Computed values

r2SCANh run on AcMg4N12NaZn12 (#1) finished: computed smallest direct band-gap energy Eg,dir = 0.94 eV, density = 5.72 g/cm³, E_compound − E_competing phases = 31 meV per atom